DFT results

Q: What does WC give for the (101) surface plane of Zr4PtSi [P4/mcc] (8.3 Å film)?
A: The work function is 3.25 eV.